Calculated properties

formula & functional & remark & result \\
\hline
LaCd(100)/Pr$_{2}$O$_{2}$Te(102) & r²SCAN+rVV10 & - & smallest cross-interface atomic separation 2.32 Å; interface dipole potential 1.01 eV \\
BP(110)/NiF$_{2}$(100) & r²SCAN+rVV10 & - & separation work 2.47 J/m²; smallest cross-interface atomic separation 1.52 Å; interface dipole potential -0.13 eV \\
GaN covered by Si$_{0.8}$Y$_{0.2}$O$_{1.63}$N$_{0.18}$ & r²SCAN with hybrid band edges & a learned potential made the glass & VBO (GaN − Si$_{0.8}$Y$_{0.2}$O$_{1.63}$N$_{0.18}$) 1.217 eV \\
tetragonal MoO$_{2}$(100) on a CaGa$_{2}$As$_{2}$(10$\bar{1}$4) substrate & r²SCAN+rVV10 with HSE06 band edges & this method failed a lab check: a barrier's change between two metals on one substrate & electron injection barrier 1.10 eV; hole injection barrier -0.70 eV \\
Cu(001)–Sr-ended orthorhombic perovskite-type SrHfO$_{3}$(010) interface & r²SCAN+rVV10 & this method failed a lab check: a work of adhesion's change between two substrates & ideal work of separation (W$_{sep}$) 0.95 J/m²; work of adhesion (lesser of the work of separation and twice the metal surface energy) 0.95 J/m²; contact angle θ 122 deg \\
SrGd$_{2}$O$_{4}$(100)/Y$_{2}$Ge$_{2}$O$_{7}$(100) & r²SCAN+rVV10 & - & separation work 1.34 J/m²; smallest cross-interface atomic separation 2.18 Å; interface dipole potential -2.17 eV \\
MgTe$_{2}$(110)/AlInP$_{2}$(100) [zincblende (110)] heterojunction & r²SCAN+rVV10 with HSE06 band edges & - & VBO (MgTe$_{2}$ − AlInP$_{2}$) 0.15 eV; CBO (MgTe$_{2}$ − AlInP$_{2}$) -0.29 eV \\
Nd(0001) on a SiO$_{2}$(101) (I$\bar{4}$2d) substrate & r²SCAN+rVV10 with HSE06 band edges & this method failed a lab check: a barrier's change between two metals on one substrate; 4f levels left out & electron injection barrier 1.85 eV; hole injection barrier 5.98 eV \\